Simulation summary

PET-OMat-S (machine-learned potential) gives the (001) surface of Ca3RhCu in Pmmn (6.5 Å film) a surface formation energy of 0.47 J m-2. HSE06 gives AuInBi (11-20) in P3m1, #156 (slab thickness = 4.7 Å) (remark: doubtful: it includes the strain energy of another functional's geometry) a surface formation energy of 0.48 J m-2. HISS gives YZnAsO (11-20) in R-3m, #166 (slab thickness = 9.8 Å) (remark: doubtful: it includes the strain energy of another functional's geometry) a surface formation energy of 0.87 J m-2. PET-OMAD-S (machine-learned potential) gives LaPt2Ga (11-20) in P6_3/mmc, #194 (slab thickness = 10.9 Å) a surface formation energy of 1.02 J m-2. HSE06 predicts that RbCl3 (100) in P-1, #2 (slab thickness = 11.0 Å) has a surface formation energy of 0.06 J m-2. r²SCAN+SOC gives Ru3PtGeSi3 (110) in P4mm, #99 (slab thickness = 8.5 Å) (remark: doubtful: it includes the strain energy of another functional's geometry) a surface formation energy of 0.93 J m-2. r2SCAN gives NaNiO2 (100) in Pmmn, #59 (slab thickness = 11.2 Å) (remark: doubtful: the cells may be in different spin or electronic states, so their differences needn't come from the stated change) a surface formation energy of 1.79 J m-2. BEEF-vdW gives Zr2Ta3Ge4 (010) in P2_1/c, #14 (slab thickness = 10.4 Å) (remark: doubtful: it includes the strain energy of another functional's geometry) a surface formation energy of 2.12 J m-2. r²SCAN+rVV10 gives the (100) surface of TiCoGeSi in Pmn21 (5.7 Å film) (remark: doubtful: it includes the strain energy of another functional's geometry) a surface formation energy of 1.73 J m-2. HSE06 predicts that Ti2Al (10-10) in P-62m, #189 (slab thickness = 4.3 Å) (remark: doubtful: it includes the strain energy of another functional's geometry) has a surface formation energy of 1.84 J m-2. GAM predicts that BaCoO2 (10-10) in P3_121, #152 (slab thickness = 6.6 Å) (remark: doubtful: it includes the strain energy of another functional's geometry) has a surface formation energy of 0.57 J m-2. r2SCAN predicts that Ba2Pd6AlSb (11-20) in R-3m, #166 (slab thickness = 10.3 Å) (remark: doubtful: the cell's symmetry or starting geometry may have kept it from a lower structure) has a surface formation energy of 0.88 J m-2.